Calculated properties

A neutral Cl vacancy in Tl2TiFCl4 (P4/mmm) (32-atom cell) was studied in HSE06 (remark: doubtful), where its calculated widest gap near the Fermi level equals 0.958 eV. ordered Rb0.5K2.5As (P3m1) was studied in OFR2, where its calculated widest gap near the Fermi level equals 0.241 eV and its calculated gap between filled and empty levels equals 0.241 eV. Within HSE06, Bi substituting for Pb (site 1 of 4) in Pb7S5Se2 (P-1) (1 in 14) is found to have a calculated widest gap near the Fermi level of 0.767 eV and a calculated gap between filled and empty levels of 0.000 eV. Within PBEsol, Ga4Al3Sb7 (P1) is found to have a calculated widest gap near the Fermi level of 0.604 eV and a calculated gap between filled and empty levels of 0.604 eV.